First-principles data

Within HSE06, PdTa (P4/nmm, tetragonal) ((001)-plane biaxial strain: +1.5%) is found to have a lowest zone-centre optic mode frequency (negative when imaginary) of 135.8 1/cm.

YZrCu2 (Fm-3m) was studied in SevenNet-l3i5 (machine-learned potential), where its lowest zone-centre optic mode frequency (negative when imaginary) equals 67.20 1/cm.

Within GGA-PBEsol, Ta2ZnAl (Amm2) (+3% biaxial strain in the (001) plane, other dimensions held) is found to have a lowest zone-centre optic mode frequency (negative when imaginary) of 61.35 1/cm.

barium antimonate (P4/mmm, tetragonal) was studied in GGA-PBEsol, where its lowest zone-centre optic mode frequency (negative when imaginary) equals 108.5 1/cm.

Within GGA-PBEsol, Al2B2P3Sb (R3m, rhombohedral) is found to have a lowest zone-centre optic mode frequency (negative when imaginary) of 74.83 1/cm, an average lattice thermal conductivity at 300 K of 28.41 W m⁻¹ K⁻¹, a κL (⊥ c, 300 K) of 35.65 W m⁻¹ K⁻¹ and a mean κ_lat of the monoisotopic crystal at T = 300 K of 28.86 W m⁻¹ K⁻¹.

ordered In0.4Ga0.6P0.8As0.2 (R3m, rhombohedral) was studied in r²SCAN, where its lowest zone-centre optic mode frequency (negative when imaginary) equals 40.68 1/cm.

InO4W (P21/c, monoclinic) was studied in GGA-PBEsol, where its lowest zone-centre optic mode frequency (negative when imaginary) equals 81.88 1/cm.

Within CHGNet 0.3.0+D3(BJ) (machine-learned potential), ordered Mg0.5Cd0.5S (P3m1, trigonal) (uniaxially strained by -2% along [1-100]) is found to have a lowest zone-centre optic mode frequency (negative when imaginary) of 31.21 1/cm.